Q: What does PBE give for Sr2TiRuO6 (I4/m) ((100)-plane biaxial strain: -3.6%, cell clamped out of plane)?
A: The spin polarisation near the Fermi level is -58.08 %, the largest spin moment on one atom is 1.338 μB and the mean in-plane stress, positive in tension is -17.73 GPa.

Q: What does r²SCAN give for TaMoC2 (R-3m) (biaxial ε∥ = +3.6%, (10-10) plane)?
A: The theoretical band gap is 0.00 eV.